DFT results

When a neutral titanium-site vacancy in Al$_6$CuTi [Cmmm] (32 atoms per supercell) is calculated with HISS, the density of states within about 0.4 eV of the Fermi level is 0.291 states/eV per atom.
We ran r2SCAN+rVV10 on Pt$_2$MoS$_5$Te [Cm] and found that its volume is 21.0 Å³ per atom.
When a neutral sulfur-site vacancy (site 4 of 4) in Nb$_2$ZrHfS$_8$ [C2/m] (24-atom supercell, referenced to the pure elements) is calculated with r2SCAN+D3(BJ), the defect formation energy is 4.09 eV.
When substitutional gallium on the arsenic site (site 2 of 3) in Ni$_3$RuLa$_2$As$_4$ [C222] (substitution level 1/12) is calculated with BEEF-vdW, the density of states within about 0.4 eV of the Fermi level is 0.609 states/eV per atom.
When PtFe$_2$ [I4$_1$/amd] is calculated with EV93, the net moment is 1.98 μB per atom.
When substitutional molybdenum on the tungsten site (next to 4 Ge and 6 Si) in ordered WGe$_{0.8}$Si$_{1.2}$ [I4mm] (20% Mo substitution) is calculated with SCAN, the density of states within about 0.4 eV of the Fermi level is 0.142 states/eV per atom.
We ran HSE06 on the (100) In$_3$Sc$_2$ surface [P4/m] (slab thickness = 3.5 Å) and found that its work function is 3.81 eV.
When barium bismuth oxide [P$\bar{1}$] is calculated with GGA-PBEsol, the density of states within about 0.4 eV of the Fermi level is 0.067 states/eV per atom.
We ran vdW-DF2 on the (100) surface of MnCu4S5 [I-4] (4.0 Å film) and found that its net moment is 0.17 μB per atom.
We ran r²SCAN on the (100) ordered Sr$_{0.2}$Ca$_{0.8}$S surface [C2/m] (slab thickness = 5.8 Å) and found that its ionization potential is 4.21 eV.
We ran GGA-PBEsol on substitutional chromium on the silicon site in scheelite-type zirconium(IV) silicate (substitution level 1/8) and found that its net spin moment of the cell is 2 μB and its largest spin moment on one atom is 1.523 μB.
When a neutral As-on-Ti antisite in TiCrAs [P-62m] (27-atom cell) is calculated with SOGGA, the density of states within about 0.4 eV of the Fermi level is 0.771 states/eV per atom, the spin polarisation near the Fermi level is -7.32 %, the net spin moment of the cell is 4.564 μB and the largest spin moment on one atom is 1.368 μB.